First-principles data

According to DFT-r2SCAN, Au3Ge (Pmm2) has a ħω_p of 6.82 eV, a square root of the mean-square Fermi velocity of 9.34 ×10⁵ m/s, a ρ$_0$ × λ of 10.8 ×10⁻¹⁶ Ω m², a smallest principal plasma frequency of 6.55 eV, a maximum plasma frequency of 6.98 eV and a resistivity–mean free path product along the best axis of 10.2 ×10⁻¹⁶ Ω m².

At the DFT-r2SCAN level, Au$_8$SnZn$_2$ (C2/m) shows a ħω_p of 6.08 eV, a square root of the mean-square Fermi velocity of 10.2 ×10⁵ m/s, a ρ$_0$ × λ of 14.2 ×10⁻¹⁶ Ω m², a smallest principal plasma frequency of 5.77 eV, a maximum plasma frequency of 6.24 eV and a resistivity–mean free path product along the best axis of 13.1 ×10⁻¹⁶ Ω m².

According to DFT-r2SCAN, Ti10Ga3Sb3 (P-62m) has a ħω_p of 2.11 eV, a square root of the mean-square Fermi velocity of 2.27 ×10⁵ m/s, a ρ$_0$ × λ of 26.2 ×10⁻¹⁶ Ω m², a smallest principal plasma frequency of 1.83 eV, a maximum plasma frequency of 2.60 eV and a resistivity–mean free path product along the best axis of 18.8 ×10⁻¹⁶ Ω m².

According to DFT-r2SCAN, Pd8ZnBi2 (C2/m) has a ħω_p of 3.91 eV, a square root of the mean-square Fermi velocity of 4.81 ×10⁵ m/s, a ρ$_0$ × λ of 16.5 ×10⁻¹⁶ Ω m², a smallest principal plasma frequency of 3.55 eV, a maximum plasma frequency of 4.16 eV and a resistivity–mean free path product along the best axis of 15.1 ×10⁻¹⁶ Ω m².

At the DFT-r2SCAN level, CaRuSn$_2$ (Cmcm) shows a ħω_p of 4.14 eV, a square root of the mean-square Fermi velocity of 5.38 ×10⁵ m/s, a ρ$_0$ × λ of 15.8 ×10⁻¹⁶ Ω m², a smallest principal plasma frequency of 2.79 eV, a maximum plasma frequency of 4.92 eV and a resistivity–mean free path product along the best axis of 11.4 ×10⁻¹⁶ Ω m².

At the DFT-r2SCAN level, GePdZr (Pnma) shows a ħω_p of 0.94 eV, a square root of the mean-square Fermi velocity of 3.25 ×10⁵ m/s, a ρ$_0$ × λ of 183 ×10⁻¹⁶ Ω m², a smallest principal plasma frequency of 0.83 eV, a maximum plasma frequency of 1.11 eV and a resistivity–mean free path product along the best axis of 130 ×10⁻¹⁶ Ω m².

According to DFT-r2SCAN, Ba$_3$CaPd (Pm-3m) has a ħω_p of 2.59 eV, a square root of the mean-square Fermi velocity of 4.48 ×10⁵ m/s and a ρ$_0$ × λ of 33.4 ×10⁻¹⁶ Ω m².

At the DFT-r2SCAN level, AgAu$_5$Sc$_6$ (Cmmm) shows a ħω_p of 4.44 eV, a square root of the mean-square Fermi velocity of 4.90 ×10⁵ m/s, a ρ$_0$ × λ of 13.0 ×10⁻¹⁶ Ω m², a smallest principal plasma frequency of 4.07 eV, a maximum plasma frequency of 4.94 eV and a resistivity–mean free path product along the best axis of 11.2 ×10⁻¹⁶ Ω m².

At the DFT-r2SCAN level, Ga$_4$HfTi$_2$ (I4/mmm) shows a ħω_p of 3.96 eV, a square root of the mean-square Fermi velocity of 4.03 ×10⁵ m/s, a ρ$_0$ × λ of 13.5 ×10⁻¹⁶ Ω m², a smallest principal plasma frequency of 3.33 eV, a maximum plasma frequency of 5.00 eV and a resistivity–mean free path product along the best axis of 9.01 ×10⁻¹⁶ Ω m².

According to DFT-r2SCAN, EuHfRh2 (P4/mmm) has a ħω_p of 3.56 eV, a square root of the mean-square Fermi velocity of 4.24 ×10⁵ m/s, a ρ$_0$ × λ of 19.3 ×10⁻¹⁶ Ω m², a smallest principal plasma frequency of 3.42 eV, a maximum plasma frequency of 3.63 eV and a resistivity–mean free path product along the best axis of 19.3 ×10⁻¹⁶ Ω m².

According to DFT-r2SCAN, Hf3Ru2Zn (P4/mmm) has a ħω_p of 2.16 eV, a square root of the mean-square Fermi velocity of 4.94 ×10⁵ m/s, a ρ$_0$ × λ of 58.2 ×10⁻¹⁶ Ω m², a smallest principal plasma frequency of 2.08 eV, a maximum plasma frequency of 2.19 eV and a resistivity–mean free path product along the best axis of 57.0 ×10⁻¹⁶ Ω m².

At the DFT-r2SCAN level, Ni$_6$PtV$_2$ (C2/m) shows a ħω_p of 2.85 eV, a square root of the mean-square Fermi velocity of 2.06 ×10⁵ m/s, a ρ$_0$ × λ of 13.6 ×10⁻¹⁶ Ω m², a smallest principal plasma frequency of 2.34 eV, a maximum plasma frequency of 3.26 eV and a resistivity–mean free path product along the best axis of 10.7 ×10⁻¹⁶ Ω m².

According to r²SCAN+rVV10, AuSn4As3 (R3m) has a ħω_p of 2.65 eV, a square root of the mean-square Fermi velocity of 5.89 ×10⁵ m/s, a ρ$_0$ × λ of 45.3 ×10⁻¹⁶ Ω m², a smallest principal plasma frequency of 1.20 eV, a maximum plasma frequency of 3.14 eV and a resistivity–mean free path product along the best axis of 33.3 ×10⁻¹⁶ Ω m².

According to DFT-r2SCAN, BaAgZnIn2 (Imm2) has a ħω_p of 4.38 eV, a square root of the mean-square Fermi velocity of 5.53 ×10⁵ m/s, a ρ$_0$ × λ of 17.5 ×10⁻¹⁶ Ω m², a smallest principal plasma frequency of 4.18 eV, a maximum plasma frequency of 4.50 eV and a resistivity–mean free path product along the best axis of 15.8 ×10⁻¹⁶ Ω m².

At the DFT-r2SCAN level, Co$_6$InTi$_5$ (Cmmm) shows a ħω_p of 2.40 eV, a square root of the mean-square Fermi velocity of 2.85 ×10⁵ m/s, a ρ$_0$ × λ of 26.6 ×10⁻¹⁶ Ω m², a smallest principal plasma frequency of 2.07 eV, a maximum plasma frequency of 2.74 eV and a resistivity–mean free path product along the best axis of 21.6 ×10⁻¹⁶ Ω m².

At the DFT-r2SCAN level, As$_4$HfNiPd$_3$Ti$_2$ (Pm) shows a ħω_p of 0.90 eV, a square root of the mean-square Fermi velocity of 1.55 ×10⁵ m/s, a ρ$_0$ × λ of 104 ×10⁻¹⁶ Ω m², a smallest principal plasma frequency of 0.76 eV, a maximum plasma frequency of 0.98 eV and a resistivity–mean free path product along the best axis of 84.8 ×10⁻¹⁶ Ω m².